Calculated properties

Q: What does r²SCAN give for TiTcCoSn (F4̄3m, no. 216)?
A: The average Bader charge of Ti is 1.36 e, the average Bader charge of Tc is -0.93 e, the average Bader charge of Co is -0.58 e and the average Bader charge of Sn is 0.14 e.

Q: What does r²SCAN give for MnCoB (Pmma, no. 51)?
A: The average Bader charge of Mn is 0.79 e, the average Bader charge of Co is -0.11 e and the average Bader charge of B is -0.67 e.

Task: estimate the r2SCAN+U+rVV10 result for LiTl₃Co₂Cl₈ (P3̄m1, no. 164).
Answer: average Bader charge of Li 0.92 e, average Bader charge of Tl 0.79 e, average Bader charge of Co 1.22 e and average Bader charge of Cl -0.72 e

Task: estimate the r²SCAN result for Cr₄GeSiC₂ (P6̄m2, no. 187).
Answer: average Bader charge of Cr 1.05 e, average Bader charge of Ge -0.60 e, average Bader charge of Si -0.50 e and average Bader charge of C -1.55 e

Q: What does r²SCAN give for Mn₃FeP₂ (Pmc2₁, no. 26)?
A: The average Bader charge of Mn is 0.69 e, the average Bader charge of Fe is 0.25 e and the average Bader charge of P is -1.16 e.

Task: estimate the r²SCAN result for orthorhombic Cs₂SO₄.
Answer: average Bader charge of Cs 0.90 e, average Bader charge of S 4.03 e and average Bader charge of O -1.46 e

Task: estimate the r2SCAN+rVV10 result for Cs₇TaAs₄ (Pmn2₁, no. 31).
Answer: average Bader charge of Cs 0.68 e, average Bader charge of Ta 1.41 e and average Bader charge of As -1.54 e

Q: What does r2SCAN+rVV10 give for La₄SiAsS₂ (P2/m, no. 10)?
A: The average Bader charge of La is 1.62 e, the average Bader charge of Si is -1.85 e, the average Bader charge of As is -1.73 e and the average Bader charge of S is -1.46 e.

Task: estimate the r2SCAN+rVV10 result for C₆H₁₀N₄O₄ (P1̄, no. 2).
Answer: average Bader charge of C 1.36 e, average Bader charge of H 0.21 e, average Bader charge of O -1.24 e and average Bader charge of N -1.34 e

Q: What does r²SCAN give for Ag5F (Cmmm)?
A: The average Bader charge of Ag is 0.15 e and the average Bader charge of F is -0.76 e.

Task: estimate the r²SCAN result for Yb3Pd4 (R-3).
Answer: average Bader charge of Yb 1.43 e and average Bader charge of Pd -1.07 e

Task: estimate the r2SCAN+rVV10 result for Ba₄SbBr₃ (P2/c, no. 13).
Answer: average Bader charge of Ba 1.23 e, average Bader charge of Sb -1.95 e and average Bader charge of Br -0.99 e